Simulation summary

O-precovered Ru(0001) (0.25 ML, hcp sites, 2×2), C atom (in C8H20N2Si; bonded to N and 3 C; C-N 1.47 Å, C-C 1.53 Å) of reacted SiH2(NHtBu)2 (split into C8H20N2Si (on O and Ru) and 2 × H (on Ru)), coverage 0.57 per nm²
functional: r2SCAN on r2SCAN+rVV10 geometries
remark: other products may be lower
Bader charge of C (ground state): 0.46 e
Bader charge of C (with the core hole, counting its charge): -0.67 e
adsorbate's gain of Bader electrons with the core hole (which overstates the charge transfer): 0.36

short-circuited capacitor of tetragonal P4mm PbZr0.5Ti0.5O3(001) with Ir-terminated IrAl(001) electrodes, 16 cation planes thick, ending in (Zr,Ti)O2 below and PbO above, ordered alloy, CsCl-type IrAl strained to fit the film, abrupt single-domain model, polarized away from the top interface
functional: TASK on r2SCAN+rVV10 geometries
remark: the same calculation in HSE06 missed its lab check; the electrode is strained by up to 5.7%; carriers spilled into the film in r2SCAN+rVV10, so barriers and fields reflect a pinned band edge, not the interface
electron barrier (interface that the polarization points away from): 1.53 eV
electron barrier (interface that the polarization points toward): -0.14 eV
hole barrier (interface that the polarization points away from): 1.89 eV
hole barrier (interface that the polarization points toward): 3.56 eV

Ni [#225], A step (close-packed, with a square microfacet) on the (111) surface, unreconstructed, one layer high, from the vicinal (557) surface with terraces 12.0 Å wide, for the Ni atom with 10 neighbours within 2.94 Å
functional: PBEsol
outward displacement from the bulk site (normal to the vicinal surface): 0.06 Å
mean change in its bond lengths from the bulk: 0.2 %
centre of its occupied d states (relative to the Fermi level): -1.86 eV
atomic magnetic moment: 0.67 μB

ordered Hf0.5Zr0.5O2 [#7], Hf-site Y, polar orthorhombic phase, Hf and Zr in alternate (001) planes, charge +1, spin 1, about C1 symmetry, nucleus: O with 1 Hf at 2.01 Å, 1 Zr at 2.13 Å and 1 Y at 2.40 Å, 2.36 Å from the atom with the most spin
functional: HSE06
remark: a lower, rearranged state exists; the defect's images may have set the spin's place
isotropic ¹⁷O hyperfine coupling a: -18.5 MHz
axial ¹⁷O hyperfine coupling b (A∥ = a + 2b): -24.9 MHz
quadrupole coupling eQVzz/h of ¹⁷O: -4.97 MHz
field-gradient asymmetry η: 0.51
net spin on the atom (in its Voronoi cell): 0.308 electrons
net s spin on the atom (in its PAW sphere): 0.007 electrons

ferroelectric orthorhombic HfO2, complex formed by Hf-site Al and an O vacancy, charge +2, spin 1/2, on the O site with 4 Hf at a mean 2.18 Å, about C1 symmetry, nucleus: Hf with 7 O at 2.04 to 2.50 Å, 2.5 Å from the atom with the most spin
functional: HSE06
remark: the electron may be partly the host's own; the isotropic part lacks core polarization
principal ¹⁷⁷Hf hyperfine value (smallest in size): -7.66 MHz
principal ¹⁷⁷Hf hyperfine value (middle in size): -8.51 MHz
principal ¹⁷⁷Hf hyperfine value (largest in size): -8.79 MHz

Al1 N1, complex formed by Al-site Ge and a N vacancy, charge -1, spin 1/2, about Cs symmetry, nucleus: N with 3 Al at 1.87 to 1.90 Å and 1 Ge at 2.01 Å, 4.37 Å from the atom with the most spin, mean of 2 alike
functional: r2SCAN on HSE06 geometries
remark: this charge is never the stable one
quadrupole coupling eQVzz/h of ¹⁴N: 1.34 MHz
net spin on the atom (in its Voronoi cell): 0.028 electrons

amorphous indium gallium zinc oxide with an atomic ratio of In:Ga:Zn = 10:1:1, O atom (bonded to 3 In and 1 Zn; 3.85 Å from the defect) at interstitial H (charge -1; as a hydroxyl; nearest metals Zn at 2.5 Å, In at 2.6 Å, In at 2.8 Å, In at 2.9 Å and In at 3.3 Å)
functional: LAK on r2SCAN geometries
remark: such values missed their lab check; a learned potential made the glass; it may ionize in a larger cell; metals trap two of the electrons, and in HSE06 such forms are almost never as stable as charge +1
quadrupole coupling C_Q of ¹⁷O: 3.82 MHz

gaseous ClCO, name: chloroformyl radical
functional: binary-encounter-Bethe (BEB) theory on G0W0 levels//ωB97X-D3(BJ)
remark: not checked against measurements
electron-impact ionization rate coefficient (Maxwellian electrons, kT = 2 eV): 8e-17 m³/s
electron-impact ionization rate coefficient (Maxwellian electrons, kT = 3 eV): 8e-16 m³/s
electron-impact ionization rate coefficient (Maxwellian electrons, kT = 5 eV): 6.2e-15 m³/s
electron-impact ionization rate coefficient (Maxwellian electrons, kT = 10 eV): 3.7e-14 m³/s